{"compound": "H diffusion along the Σ5 (210)[001] symmetric tilt grain boundary in fcc Ag", "method": "RPBE", "remark": "the same calculation in r2SCAN missed its lab check", "activation energy including any defect formation (along [001]) [eV]": 0.16, "activation energy including any defect formation (along [1-20]) [eV]": 0.15, "activation energy in the easiest direction minus the bulk's [eV]": 0.02, "activation energy in the easiest direction minus the bulk's, plus the segregation energy [eV]": -0.14}
{"compound": "O diffusion along the Σ9 (111)/(-1-15)[1-10] asymmetric tilt grain boundary in fcc Cu", "method": "PBEsol", "remark": "the same calculation in r2SCAN missed its lab check", "activation energy including any defect formation (along [1-10]) [eV]": 0.20, "activation energy including any defect formation (along [11-2]) [eV]": 1.53, "activation energy in the easiest direction minus the bulk's [eV]": -0.37, "activation energy in the easiest direction minus the bulk's, plus the segregation energy [eV]": -1.22}
{"compound": "lateral Y diffusion within the coincidence-lattice interface of Rh(111) on Ti-terminated TiN(111)", "system": "lattices matched 16:13 by surface cells, in-plane rotation 13.9°, TiN lattice strained to fit by -0.4% and -0.4%", "method": "r²SCAN", "remark": "this method missed its lab check; an idealized interface", "activation energy including any defect formation (along [-101]) [eV]": 2.82, "activation energy including any defect formation (along [1-21]) [eV]": 2.82, "activation energy in the easiest direction minus the bulk's [eV]": -0.31, "activation energy in the easiest direction minus the bulk's, plus the segregation energy [eV]": -0.55}
{"compound": "Zr diffusion along the coincidence-site-lattice interface between Cu(111) and N-terminated WC-structured TaN(0001)", "system": "lattices matched 4:3 by surface cells, in-plane rotation 30°, TaN lattice strained to fit by -0.6% and -0.6%", "method": "r²SCAN", "remark": "this method missed its lab check; an idealized interface; may depend on the cell's width", "activation energy including any defect formation (along [-101]) [eV]": 1.51, "activation energy including any defect formation (along [1-21]) [eV]": 1.51, "activation energy in the easiest direction minus the bulk's [eV]": -0.04, "activation energy in the easiest direction minus the bulk's, plus the segregation energy [eV]": -3.24}